DFT results

LDA gives ZrSn$_{3}$S$_{7}$Se (space group P3m1) (+1.12% shear strain between [11-20] and [1-100]) an energy relative to the unstrained cell of 0.434 meV/atom and a shear stress of 0.572 GPa.

PET-OMat-S+D3(BJ) (machine-learned potential) predicts that cassiterite (tin(IV) oxide) (+1.5% biaxial strain in the (100) plane, other dimensions held) has an energy relative to the unstrained cell of 7.130 meV/atom and a mean in-plane stress, positive in tension of 5.991 GPa.